DFT results

Ag1 Ga1 Te2 in Ima2; PET-OMAD-S (machine-learned potential); energy relative to the P4̄m2 ordering: 31.76 meV per atom